Compound; System; Method; Remark; Result
Sb in place of one Si atom 1.9 Å below the Si-terminated NbSi2(10-12) surface; -; rev-vdW-DF2; this method missed its lab check on pure metals; "Sb-on-Si defect formation energy E_f (chemical potentials: gas-phase SbH3 − 3/2 H2 for Sb, elemental solid for Si) -0.19 eV; segregation energy ΔE_seg referenced to a like site 4.1 Å beneath the surface (negative values favour this site) -0.08 eV"
substitutional carbon impurity on a host site 0.7 Å below the stepped (211) face of rhodium; optimized geometry has C off its nominal site; rev-vdW-DF2; "this method missed its lab check on pure metals; metastable, as a structure with a displaced host atom lies lower"; "substitution energy of C for Rh (C referenced to gas-phase CH4 minus 2 H2, Rh to solid Rh) 2.43 eV; segregation energy ΔE_seg referenced to a like site 4.5 Å beneath the surface (negative values favour this site) -1.08 eV"
As_Al defect in the first atomic plane of the Al-terminated (001) facet of θ-CuAl2; -; BEEF-vdW on rescaled rev-vdW-DF2 geometries; the same calculation in rev-vdW-DF2 missed its lab check on pure metals; "As-on-Al defect formation energy E_f (chemical potentials: gas-phase AsH3 − 3/2 H2 for As, elemental solid for Al) -0.98 eV; segregation energy ΔE_seg referenced to a like site 4.7 Å beneath the surface (negative values favour this site) -0.87 eV"
I in place of one Si atom in the top plane of the Si-terminated MnP-type RhSi(011) surface; off-site relaxation of I, indices for a cell with b < a < c; BEEF-vdW on rescaled rev-vdW-DF2 geometries; the same calculation in rev-vdW-DF2 missed its lab check on pure metals; E_f(I_Si) vs. HI(g) − 0.5 H2(g) and solid Si -0.26 eV
Sb_Ni defect 0.2 Å beneath the Al/Ni-terminated (110) surface of NiAl; optimized geometry has Sb off its nominal site; rev-vdW-DF2; this method missed its lab check on pure metals; "Sb-for-Ni substitutional energy with μ(Sb) = E(SbH3, gas) − (3/2)E(H2, gas) and μ(Ni) = E(FM bulk Ni) per atom -1.38 eV; segregation energy ΔE_seg referenced to a like site 4.2 Å beneath the surface (negative values favour this site) -4.05 eV"
N_Ni defect 0.5 Å beneath the Ni/Si-terminated (111) surface of NiSi; off-site relaxation of N, indices for a cell with b < a < c; r2SCAN+rVV10 on rescaled rev-vdW-DF2 geometries; the same calculation in rev-vdW-DF2 missed its lab check on pure metals; "N-for-Ni substitutional energy with μ(N) = E(NH3, gas) − (3/2)E(H2, gas) and μ(Ni) = E(FM bulk Ni) per atom 0.72 eV; segregation energy ΔE_seg referenced to a like site 4.0 Å beneath the surface (negative values favour this site) -1.73 eV"
Ti in place of one Si atom 5.1 Å below the Si/Ti-terminated Ti5Si3(0001) surface; -; BEEF-vdW on rescaled rev-vdW-DF2 geometries; the same calculation in rev-vdW-DF2 missed its lab check on pure metals; E_sub (Ti replacing Si, solid Ti and Si as references) 3.03 eV
Cu-site Ag in amorphous Cu50Ta50; sample mean, one value per site; RPBE on r2SCAN geometries; "not checked against measurements; a learned potential made the glass; only 2 sites gave a value"; E_sub (vs. bulk Ag and bulk Cu) 0.89 eV
As in place of one Si atom 3.1 Å below the Si-terminated C54-TiSi2(111) surface; axes a < b < c; r2SCAN+rVV10 on rescaled rev-vdW-DF2 geometries; "the same calculation in rev-vdW-DF2 missed its lab check on pure metals; the clean surface is partly reconstructed"; "As-on-Si defect formation energy E_f (chemical potentials: gas-phase AsH3 − 3/2 H2 for As, elemental solid for Si) -0.52 eV; segregation energy ΔE_seg referenced to a like site 4.4 Å beneath the surface (negative values favour this site) 0.05 eV"
bromine incorporated substitutionally at one site in the highest atomic plane of the stepped ruthenium (10-15) surface; optimized geometry has Br off its nominal site; rev-vdW-DF2; this method missed its lab check on pure metals; "E_f(Br_Ru) vs. HBr(g) − 0.5 H2(g) and solid Ru -1.61 eV; segregation energy ΔE_seg referenced to a like site 3.9 Å beneath the surface (negative values favour this site) -5.68 eV"
Mo/Si-terminated tetragonal MoSi2(110) with one Mo atom at 4.6 Å depth replaced by B; optimized geometry has B off its nominal site; RPBE on rescaled rev-vdW-DF2 geometries; "the same calculation in rev-vdW-DF2 missed its lab check on pure metals; metastable, as the impurity lies lower away from the site"; B-on-Mo defect formation energy E_f (chemical potentials: gas-phase BH3 − 3/2 H2 for B, elemental solid for Mo) 4.39 eV
substitutional I at a top-layer Co site of the Co/Si-terminated CoSi2(110) surface; optimized geometry has I off its nominal site; r2SCAN+rVV10 on rescaled rev-vdW-DF2 geometries; the same calculation in rev-vdW-DF2 missed its lab check on pure metals; "ΔE_sub for μ(I) = E(HI gas) − ½ E(H2 gas) and μ(Co) = E(FM solid Co) -0.29 eV; segregation energy ΔE_seg referenced to a like site 3.8 Å beneath the surface (negative values favour this site) -5.45 eV"
Si-terminated TaSi2(10-12) with one Ta atom 0.8 Å below the surface replaced by W; -; RPBE on rescaled rev-vdW-DF2 geometries; the same calculation in rev-vdW-DF2 missed its lab check on pure metals; "E_sub (W replacing Ta, solid W and Ta as references) 0.39 eV; segregation energy ΔE_seg referenced to a like site 4.2 Å beneath the surface (negative values favour this site) -0.19 eV"
substitutional P at a site 4.4 Å below the Mo(110) surface; -; RPBE on rescaled rev-vdW-DF2 geometries; the same calculation in rev-vdW-DF2 missed its lab check on pure metals; P-on-Mo defect formation energy E_f (chemical potentials: gas-phase PH3 − 3/2 H2 for P, elemental solid for Mo) 0.29 eV
Ta in place of one Al atom 2.2 Å below the Al/Ir-terminated IrAl(110) surface; -; BEEF-vdW on rescaled rev-vdW-DF2 geometries; the same calculation in rev-vdW-DF2 missed its lab check on pure metals; "E_sub (Ta replacing Al, solid Ta and Al as references) 0.70 eV; segregation energy ΔE_seg referenced to a like site 4.4 Å beneath the surface (negative values favour this site) -0.63 eV"
Cu_Co defect 0.1 Å beneath the Co/Si-terminated (100) surface of CoSi; -; rev-vdW-DF2; "this method missed its lab check on pure metals; the clean slab may be magnetic"; substitution energy ΔE_sub (Cu source: solid Cu, Co sink: bulk ferromagnetic Co) 0.31 eV